r²SCAN predicts that CdHfS3 (#148) has a calculated density of 5.84 g cm⁻³, an energy relative to competing phases of 52 meV per atom and a cohesive energy per atom of 4.61 eV/atom.
r²SCAN gives TiPdPb (#115) a calculated density of 9.76 g cm⁻³, an energy relative to competing phases of 33 meV per atom and a cohesive energy per atom of 4.22 eV/atom.
r²SCAN gives a (1 0 0) slab of SrLaRh2O6 (#31) a surface formation energy of 1.40 J/m2.
r²SCAN predicts that MnGaO3 (#51) has a total magnetic moment per atom of 0.00 μB/atom.
r²SCAN gives ScMoC2 (#194) a shear elastic modulus of 90 GPa and a modulus of elasticity of 241 GPa.
PBEsol, with the gap widened to HSE06's gives Zn2VN3 (#36) an electronic dielectric constant with a scissor shift to the HSE06 band gap of 7.4 and an ε_static (Eg widened to the HSE06 value) of 16.2.
PBEsol predicts that RaThHg2Pb2 (#187) has a shear elastic modulus of 22 GPa and a modulus of elasticity of 57 GPa.
r2SCAN, for the best-conducting or the mean polarisation predicts that Li3SnGe2 (#88) (remark: above a zero of ε1 at 0.28 eV that is too damped to count) has a lowest plasmon energy (best-conducting or mean polarization) of 14.13 eV.
r2SCAN+rVV10 with the gap of HSE06, with independent particles predicts that perovskite HgTiO3 (#167) has a k_film(633 nm) of 0.00 and a real part of the film's complex refractive index at 633 nm of 2.69.
anisotropic Eliashberg theory in r2SCAN predicts that Li2Ta3S6 (#193) has an anisotropic Eliashberg Tc (r2SCAN) of 0.6 K.
r²SCAN gives a (10-11) slab of Sc2BS (#166) a surface formation energy of 0.55 J/m2.
r2SCAN+rVV10 predicts that ScZrSbTe (#51) has a volume per atom of 25.2 Å3/atom.
r²SCAN gives a (2 1 0) slab of Y2InSi2 (#127) a WF of 3.97 eV.
Boltzmann equation in r2SCAN gives Mg4ThS6 (#63) (temperature: 300) a lattice thermal conductivity (κxx + κyy + κzz)/3 at room temperature in r2SCAN of 2.48 W m⁻¹ K⁻¹, a smallest principal value of the lattice thermal conductivity tensor at room temperature from the Boltzmann transport equation with r²SCAN of 1.75 W m⁻¹ K⁻¹, a ratio of maximum to minimum directional lattice thermal conductivity at room temperature from the Boltzmann transport equation with the r2SCAN functional of 2.18, a mode-averaged phonon linewidth normalized by frequency at room temperature with the r2SCAN meta-GGA of 2.6 % and a r2SCAN BTE coherent share of κ_lat at room temperature of 20.00 %.
r²SCAN predicts that W4Re2C5 (#160) has a volume per atom of 10.8 Å3/atom.
HSE06 predicts that GaMo2ReO8 (#8) (temperature: 300) has a maximum directional lattice thermal conductivity κ_lat at room temperature (BTE with HSE06 force constants) of 18.72 W m⁻¹ K⁻¹, an orientation-averaged phonon thermal conductivity at room temperature excluding phonon-isotope scattering (BTE with the HSE06 hybrid functional) of 14.57 W m⁻¹ K⁻¹, a 4ph share of the total scattering rate of heat-carrying phonons at room temperature (HSE06 phonon BTE) of 2.9 %, a mean free path above which phonons carry half of the heat at room temperature (Boltzmann transport, HSE06) of 74.4 nm, an a-axis lattice thermal conductivity at room temperature (BTE, HSE06) of 18.66 W m⁻¹ K⁻¹ and a HSE06 phonon thermal conductivity in the b direction at room temperature from Boltzmann transport theory of 16.64 W m⁻¹ K⁻¹.